First-principles data

A dilute Ru impurity in B1 zirconium(IV) carbide was studied in r2SCAN, where its heat of solution of Ru equals 2.36 eV, its heat of solution of Ru at saturation equals 2.36 eV and its change of volume by one atom of Ru equals -6.8 Å³.
Within r2SCAN, a dilute Ru solute in HfZr5N5 (C2/m) is found to have a heat of solution of Ru of 2.44 eV, a heat of solution of Ru at saturation of 3.86 eV and a change of volume by one atom of Ru of -6.3 Å³.
A dilute Ru solute in MoB3 (R-3m) was studied in r2SCAN, where its heat of solution of Ru equals 0.60 eV, its heat of solution of Ru at saturation equals 1.54 eV and its change of volume by one atom of Ru equals -0.3 Å³.